DFT results

Compound  Space group  Case  Method  κl,avg (grain size 50 nm, 300 K, MLIP-BTE) [W/(m K)]
ZnO  P63mc  temperature: 300, grain: 50  Boltzmann equation in PET-MAD, on a structure that the potential relaxed and DFT didn't  18.05